{"formula": "Ga1 In1 S1 Se1", "sg": "#187", "case": "(0001) plane strained biaxially by -0.75%", "xc": "PBE+D3(BJ)", "energy relative to the unstrained cell [meV/atom]": 0.869, "mean in-plane stress, positive in tension [GPa]": -0.741}
{"formula": "ZnTe (zinc telluride)", "sg": "#216", "case": "uniaxial strain ∥ [001]: +1.6%, transverse dimensions constant", "xc": "PET-OMAD-S (machine-learned potential)", "energy relative to the unstrained cell [meV/atom]": 1.579, "uniaxial stress, positive in tension [GPa]": 1.099}
{"formula": "LiBaGaF6", "sg": "P-31c", "case": "+0.5% uniaxial strain along [0001]", "xc": "DFT (PBE)", "energy relative to the unstrained cell [meV/atom]": 0.022, "uniaxial stress, positive in tension [GPa]": 0.290}
{"formula": "hcp titanium", "case": "(10-10) plane strained biaxially by -2.4%", "xc": "MEAM (force field)", "energy relative to the unstrained cell [meV/atom]": 12.16, "mean in-plane stress, positive in tension [GPa]": -4.730}
{"formula": "F4 Mg1 Zn1", "sg": "#65", "case": "uniaxial strain ε = -0.8% along [010]", "xc": "DFT-LDA", "energy relative to the unstrained cell [meV/atom]": 0.604, "uniaxial stress, positive in tension [GPa]": -1.543}
{"formula": "Pt1 S1 Se1", "case": "two-dimensional crystal, in-plane εxx = εyy = -1.5%", "xc": "GFN1-xTB (tight binding)", "energy relative to the unstrained cell [meV/atom]": 3.760, "mean in-plane stress, positive in tension [N/m]": -1.079}
{"formula": "Na1 S2 Sm1", "sg": "#123", "case": "-2.4% biaxial (001) strain at constant perpendicular cell length", "xc": "PET-OMat-S (machine-learned potential)", "energy relative to the unstrained cell [meV/atom]": 11.63, "mean in-plane stress, positive in tension [GPa]": -3.618}
{"formula": "Ti3Cr2N5", "sg": "C2/m", "case": "+1.6% biaxial strain in the (010) plane", "xc": "MACE-MPA-0 (machine-learned potential)", "energy relative to the unstrained cell [meV/atom]": 6.644, "mean in-plane stress, positive in tension [GPa]": 7.010}
{"formula": "B2 Fe2 Y1", "sg": "#139", "case": "-4.5% biaxial (100) strain at constant perpendicular cell length", "xc": "MACE-MPA-0 (machine-learned potential)", "energy relative to the unstrained cell [meV/atom]": 54.17, "mean in-plane stress, positive in tension [GPa]": -14.46}
{"formula": "beta-bismuth monoiodide", "sg": "#12", "case": "(100) plane strained biaxially by +2.4%", "xc": "PET-MAD-S 1.6+D3(BJ) (machine-learned potential)", "energy relative to the unstrained cell [meV/atom]": 3.733, "mean in-plane stress, positive in tension [GPa]": 0.602}
{"formula": "S1 Se1 Zn2", "sg": "#156", "case": "(0001) plane strained biaxially by +1.5%", "xc": "DFT (PBE)", "energy relative to the unstrained cell [meV/atom]": 3.691, "mean in-plane stress, positive in tension [GPa]": 1.856}
{"formula": "silicon-III", "case": "(001) plane strained biaxially by +2%", "xc": "DFT (PBE)", "energy relative to the unstrained cell [meV/atom]": 8.564, "mean in-plane stress, positive in tension [GPa]": 3.675}